Simulation summary

## wurtzite BeO, Si on the O site
r²SCAN with HSE06 band edges results
remark: the host's gap may be too narrow
donor level (1+/0) above Ev: 4.96 eV
donor ionization energy (1+/0): 4.60 eV
acceptor ionization energy (0/1-): 5.89 eV
acceptor level (0/1-) below Ec: 3.67 eV
double acceptor level (1-/2-) above Ev: 6.71 eV
double acceptor level (1-/2-) below Ec: 2.85 eV

## Pca2_1 HfO2 (001) slab in vacuum (6 cation layers), P along [001], double-sided H2O adsorption (4 per face) with 1 H⁺ removed at P+ and re-adsorbed at P−, all per 26 Å² cell
LDA on r²SCAN+rVV10 geometries results
remark: not checked against measurements
surface energy γ (mean of both faces, relative to the crystal and free H2O at 0 K): -1.80 J/m²
relative energy ΔE taking the bulk m-phase (P21/c) and isolated H2O at 0 K as zero: -443.3 meV per cation
E_rel of the parent crystal (reference: bulk monoclinic P21/c): 48.6 meV per cation

## clean Cu(111) compared with amorphous HfO2 with an OH density of 6.7 nm⁻², initial uptake of (cyclopentadienyl)tris(dimethylamido)hafnium after the inhibitor butylphosphonic acid (100 Pa; a layer with a one-molecule gap in each cell wherever it stays), 10 Pa precursor partial pressure
transition-state theory on r²SCAN+rVV10 (no better than guessing on published processes) results
remark: this method missed its lab check on sticking probabilities; first steps on ideal surfaces, not a film's selectivity; one patch of a glass that a learned potential made; this approach missed its lab check on selectivity; uptake on Cu(111) is rough; uptake on HfO2 is rough
log10 of the uptake selectivity for Cu(111) over HfO2 (ratio of rates) at 150 °C: -19.5
log10 of the uptake selectivity for Cu(111) over HfO2 (ratio of rates) at 250 °C: -15.6
log10 of the uptake selectivity for Cu(111) over HfO2 (ratio of rates) at 350 °C: -12.3

## polar orthorhombic (Pca21) HfO2 with Si on 3.12% of the cation sites and uncompensated vacancies on 1.56% of the O sites, stress-free, one quasi-random Hf31SiO63 cell, uniform polarization reversal through the tetragonal structure
r²SCAN+rVV10 results
remark: this method missed its lab check; real films switch at far lower fields
intrinsic coercive field from max. dE/dP along the path, forward switching: 13.6 MV/cm
intrinsic coercive field from max. dE/dP along the path, backward switching: 11.4 MV/cm

## Mo growth on the Mo(110) surface by thermal ALD with Mo(acac)3/O3/H2 cycles, doses: 10 Pa for 2 s then 100 Pa for 10 s then 100 Pa for 10 s, with 5 s purges, acac: acetylacetonate
a mean-field microkinetic model on RPBE//rev-vdW-DF2 (worse than guessing on published processes) results
remark: this model missed its lab check; the precursor already loosens a ligand as it lands; the model has no sink for the precursor's carbon, so any that stays limits growth; saturation is unsure, as dense layers rebuild the surface
T_min of the ALD window (scan range 50–400 °C): 325 °C

## amorphous In-Ga-Zn oxide (In:Ga:Zn = 2:2:1), O atom (bonded to 1 In, 2 Ga and 1 Zn; 2.80 Å from the defect) at interstitial H (charge +1; as a hydroxyl; nearest metals Ga at 2.3 Å, Ga at 2.5 Å, Ga at 2.6 Å, In at 2.7 Å and In at 3.5 Å)
LAK on r²SCAN geometries results
remark: such values missed their lab check; a learned potential made the glass; includes a lasting rearrangement of the glass
nuclear quadrupole coupling constant C_Q of ¹⁷O: -3.16 MHz

## cristobalite-like GeSe2 (space group I-42d), Fe on the Ge site
r²SCAN+rVV10 with HSE06 band edges results
remark: less sure for a partly filled d or f shell; this method missed its lab check
donor level (1+/0) above Ev: 0.15 eV
donor ionization energy (1+/0): 2.23 eV
acceptor ionization energy (0/1-): 0.73 eV
acceptor level (0/1-) below Ec: 1.64 eV
double acceptor level (1-/2-) above Ev: 1.95 eV
double acceptor level (1-/2-) below Ec: 0.43 eV

## Cu interstitial in a-Ta3N5, averaged over the lowest-energy site in each cell
PBEsol on r²SCAN geometries results
remark: not checked against measurements; a learned potential made the glass
double donor level (2+/1+) above Ev: 0.19 eV

## reaction SiN(CH3)2* → N(CH3)2* + Si* on Si-terminated C49-TiSi2(021) (axes a < c < b)
RPBE//rev-vdW-DF2 results
remark: not checked against measurements
reaction energy with each species adsorbed separately: 0.30 eV

## the gas-phase dissociative ionization e⁻ + Ta(SH)5 → Ta(SH)4 + SH⁺ + 2 e⁻
ωB97M-V//ωB97X-D3(BJ) results
remark: not checked against measurements
thermochemical threshold Eth(0 K): 12.81 eV

## a-InGaZnO4 model prepared by cooling at 270 K/ps, In atom (bonded to 5 O; 3.97 Å from the defect) at an O vacancy (charge 0; the missing O was bonded to 1 In, 1 Ga and 2 Zn; nearest metals Ga at 1.7 Å, In at 1.8 Å, Zn at 2.5 Å, Zn at 2.6 Å and Ga at 3.4 Å)
r2SCAN results
remark: such values missed their lab check, which had only other elements; a learned potential made the glass
¹¹⁵In quadrupole coupling C_Q (eQV_zz/h): 193 MHz
quadrupole asymmetry parameter η: 0.88

## free-standing (-101) slab of monoclinic (P21/c) Hf0.5Zr0.5O2 with 5 cation layers, alternating Hf and Zr planes, bare surfaces
r²SCAN+rVV10 results
remark: not checked against measurements
average bond length in cation layer 1 from the surface with the higher vacuum level: 2.067 angstrom
average bond length in cation layer 2 from the surface with the higher vacuum level: 2.132 angstrom
average bond length in cation layer 3 from the surface with the higher vacuum level: 2.142 angstrom
average bond length in cation layer 4 from the surface with the higher vacuum level: 2.132 angstrom
average bond length in cation layer 5 from the surface with the higher vacuum level: 2.069 angstrom